Simulation summary

| crystal | space group | system | functional | result |
|---|---|---|---|---|
| Pb4SnSe2Te3 | R3m, no. 160 | -1.5% biaxial strain in the (0001) plane | MACE-MPA-0 (machine-learned potential) | volume per atom 32.3 Å3/atom |
| Cd-Zn-Ga compound Cd4ZnGa | P4/mmm, no. 123 | - | DFT-r2SCAN | DOS near EF (about ±0.2 eV) 0.315 states/eV per atom; directionally averaged bare plasma frequency 8.972 eV; Drude ħω_p (ab-plane component) 9.224 eV; c-axis unscreened plasma energy 8.443 eV; product of resistivity and electron mean free path, averaged over directions 8.814 10⁻¹⁶ Ω m²; (ρλ)_ab 8.537 10⁻¹⁶ Ω m² |